Computed values

Formula	Space group	System	Theory	Result
V2NiS4	C2/m	(0 0 1) surface plane, slab thickness = 10.4 Å	hybrid DFT (HSE06)	density of states within about 0.2 eV of the Fermi energy 0.461 states/eV per atom
In8AgCa2	P4/mmm	-	DFT (r2SCAN)	cell parameter a 4.809 angstrom; cell length c 12.02 angstrom